Computed values

transition-state theory on r2SCAN+rVV10 predicts that the reaction C2H6ClOSi* + H* → C2H7ClOSi at a full inhibitor layer of dichlorodimethylsilane (bound by SiMe2Cl2 + H* → SiC2H6Cl* + HCl; 3.6 per nm²) on a-Al2O3 slab with 7.2 surface OH per nm² (in-plane cell area 1.11 nm²) (remark: this method missed its lab check on layers' densities and losses; one patch of a glass that a learned potential made; the slab has a lower form) has a log10[k_des(product) (s⁻¹)] at 250 °C of 12.1.

transition-state theory on HSE06-D3(BJ)//r2SCAN+rVV10 predicts that the reaction O-H* + SiMe2(tBu)(NMe2) → O-SiMe2(tBu)* + HNMe2 (SiMe2(tBu)(NMe2) = (tert-butyl)(dimethylamino)dimethylsilane) on amorphous SiO2 with a methylated surface, used as a model of SiOCH, having 2.8 Si-CH3 and 1.4 OH per square nanometer (in-plane cell area 1.45 nm², pressure of the gas 10 Pa) (remark: not checked against measurements; one patch of a glass that a learned potential made; the slab may have a lower form) has a log10[k_des(product) (s⁻¹)] at 250 °C of 12.8.

transition-state theory on r2SCAN+rVV10 predicts that the reaction N-H* + Ru(EtCp)2 → N-Ru(EtCp)* + EtCpH (Ru(EtCp)2 = bis(ethylcyclopentadienyl)ruthenium) at a full inhibitor layer of CF3COOH (bound by CF3COOH + NH2* → C2O2F3* + NH3; 3.4 per nm²), less one molecule per cell, on a-Si3N4 surface bearing 4.3 NH2 groups and 4.3 NH groups per nm² (in-plane cell area 1.16 nm², pressure of the gas 10 Pa) (remark: not checked against measurements; its edge-sharing tetrahedra may be unusually reactive; one patch of a glass that a learned potential made; the slab has a lower form; with estimated vibrations) has a log10[k_des(product) (s⁻¹)] at 250 °C of 9.4 and a log10 of the reaction probability at 250 °C of -25.3.

transition-state theory on HSE06-D3(BJ)//r2SCAN+rVV10 predicts that the reaction O-H* + MoO2Cl2 → O-MoO2Cl* + HCl at a full inhibitor layer of acetic acid (bound by AcOH + OH* → C2H3O2* + H2O; 3.4 per nm²) on amorphous WO3 with 4.1 OH per nm² (a model of tungsten's native oxide) (1.46 nm² cell, gas at 10 Pa) (remark: not checked against measurements; one patch of a glass that a learned potential made; with estimated vibrations) has a log10[k_des(product) (s⁻¹)] at 400 °C of 13.1.